Compound; Space group; System; Functional; Surface energy [J/m2]
BaI4; P-1; (100) surface, 11.5 Å film; PET-OMAD-S (machine-learned potential); 0.14